First-principles data

## triclinic LiAg₁₅Ga₁₆Se₂₄S₈ (space group No. 1), (0 1 -1) slab
r2SCAN results
surface energy σ: 0.53 J/m2